Simulation summary

When CoZrGe2 (space group P4/nmm, #129) is calculated with r2SCAN+rVV10, the plasma frequency along a is 4.33 eV, the plasma frequency along b is 4.33 eV, the plasma frequency along c is 3.14 eV and the highest plasma frequency of any direction is 4.33 eV.
When ZrHf2GeO8 (space group I-42m, #121) is calculated with PBE0, the computed least direct gap is 6.88 eV, the computed band gap with spin-orbit coupling is 6.79 eV, the density is 8.29 g/cm³ and the energy above competing phases is 14 meV/atom.
We ran r2SCANh on garnet-type Ca3Ga2Ge3O12 and found that its electronic permittivity is 3.36, its lowest optical vibration at Γ is 118 cm⁻¹ and its highest vibration at Γ, with the longitudinal shift is 846 cm⁻¹.
When In2AgAsTe2 (space group Cc, #9) is calculated with r2SCAN+rVV10, the density is 5.84 g/cm³, the energy above competing phases is 28 meV/atom and the cohesive energy is 3.06 eV/atom.
When BiSmO4 (space group I4_1/a, #88) is calculated with hybrid DFT (HSE06) (remark: 4f levels left out), the computed least direct gap is 2.75 eV.
We ran a symmetry test for piezoelectricity on Y3SbO7 (space group Cmcm, #63) and found that its largest harvesting figure e31,f²/ε is 0.0 GPa, its hydrostatic piezoelectric coefficient is 0.0 pC/N, its largest piezoelectric shear coefficient is 0.0 pC/N and its largest coupling of a shear thickness vibration is 0.0 %.
We ran r2SCAN+rVV10 on the (01-18) surface of SrSn3Te4 (space group R-3m) and found that its ionization potential is 4.27 eV.
We ran DFT (r2SCAN) on the Hg2Ge2AsP3 (201) surface (space group C2, #5) and found that its surface energy is 0.55 J/m².
When Cu6KP2 (space group P4/mmm, #123) is calculated with r2SCAN, from the Fermi surface, the mean plasma frequency is 4.61 eV.
When B2 cesium chloride is calculated with PBE0, the net magnetic moment is 0.00 μB per atom.
We ran r2SCAN+rVV10 on AlZnAsSe (space group Cc, #9) and found that its bulk modulus is 69 GPa.
We ran the Bethe-Salpeter equation (on r2SCAN's bands, from G0W0's gap) on Si2ON2 (space group Cmc21) and found that its computed photon energy of the first bright exciton (counted from G0W0's gap) is 7.14 eV.
When SnAlAgTe4 (space group I-4, #82) is calculated with hybrid DFT (HSE06), the volume is 34.0 Å³ per atom.
When zinc-blende GaP (space group F-43m) is calculated with B3LYP, the formation energy is -0.55 eV per atom. When it is measured, the formation enthalpy is -100.2 kJ/mol (zincblende, 298 K).
When the CaCu5-type Cu5La (20-21) surface (space group P6/mmm, #191) is calculated with DFT (r2SCAN), the work function is 3.41 eV.
When the (10-10) surface of ZnS (space group P6222) is calculated with r2SCAN+rVV10, the surface energy is 0.65 J/m².